Calculated properties

Formula & Case & Method & Remark & Binding energy (positive if bound) relative to interstitial F 4.8 Å into the amorphous SiO2, Fermi level at the CBM of amorphous La2O3 [eV] \\
\hline
F-decorated O vacancy near the interface of amorphous La2O3 on amorphous SiO2 & 0.3 Å deep in a-SiO2, measured from interface 1 & r²SCAN & one site in one model; includes a wider rearrangement of the stack; its depth differs with its charge; not checked against measurements & 0.93 \\